1. pristine Mo(110), B atom (bonded to 3 H, and to 3 Mo of the surface) of intact adsorbed BH3, surface coverage 0.89 nm⁻²: r2SCAN ΔSCF on r2SCAN+rVV10 geometries (remark: its lab check passed, but had no case like this) binding energy of the B 1s photoemission line (zero at the Fermi level, calibrated using one measured line) 188.33 eV